Computed values

Task: estimate the r2SCAN result for a neutral Mg-site vacancy (next to 1 S and 3 Se) in Mg$_{3}$Zn$_{4}$S$_{2}$Se$_{5}$ in R3m (supercell size: 42 atoms) (remark: doubtful: the moment doesn't fit the electron count, so bands are partly filled on this k-mesh).
Answer: total magnetic moment per cell 1.886 Bohr magnetons and largest local magnetic moment (spin contribution) 0.356 Bohr magnetons

Q: What does r2SCAN+D3(BJ) give for Ti$_{3}$S$_{4}$Te$_{2}$ in C2/m?
A: The ΔH$_{f}$ is -1.32 eV atom⁻¹.

Q: What does r2SCAN give for Bi substituting for Sb (next to 2 Y and 4 Zr) in Y2ZrSb3 in I4/mmm (1 in 15)?
A: The density of states within about 0.4 eV of the Fermi energy is 0.364 states/eV per atom.

Task: estimate the SevenNet-0 (machine-learned potential) result for a Mg dopant on a Na site in sodium hexafluorostannate in P$\bar{3}$1m (1-in-6 replacement).
Answer: ΔE$_{sub}$ -0.70 eV

Q: What does r2SCAN give for a (001) film of RhNbO4 (about 13 Å thick (on the ordered crystal's own axes), with Se for the outermost O)?
A: The valence band maximum below the vacuum level is 5.53 eV.

Task: estimate the HSE06+D3 result for ordered In$_{0.75}$Ga$_{0.25}$Se$_{0.75}$S$_{0.25}$ in Pmc2$_{1}$.
Answer: volume 28.2 Å³/atom

Task: estimate the PBEsol result for the (100) facet of disilicon carbide in I$\bar{4}$m2 (film 4.9 angstroms in thickness).
Answer: E$_{vac}$ − E$_{F}$ 5.07 eV

Q: What does r2SCAN give for the (101) facet of Ca$_{4}$La$_{2}$As$_{3}$O$_{2}$ in I4/mmm (film 13.3 angstroms in thickness)?
A: The E$_{surf}$ is 0.81 J m-2.

Task: estimate the PBEsol result for the (10$\bar{1}$0) facet of Y$_{3}$MnAl$_{3}$Si$_{2}$ in P$\bar{6}$2m (film 5.9 angstroms in thickness) (remark: not the ground state).
Answer: average nearest-neighbor distance ⟨d$_{NN}$⟩ 2.688 Å, distance between the top and bottom atomic planes of the slab 4.809 Å and minimum nearest-neighbour distance 2.600 Å

Task: estimate the BEEF-vdW result for the (110) surface of CuZnBi in F-43m (4.4 Å film).
Answer: computed VBM–CBM gap 0.00 eV

Q: What does PBEsol give for Co$_{2}$WGe$_{2}$ in Fmmm?
A: The computed VBM–CBM gap is 0.00 eV.

Q: What does r2SCAN give for a neutral Ti-site vacancy (site 1 of 2) in Ti$_{4}$C$_{2}$PSe in P$\bar{6}$m2 (32-site supercell, all Δμ = 0 relative to the elemental phases)?
A: The E$_{form}$ is 4.38 eV.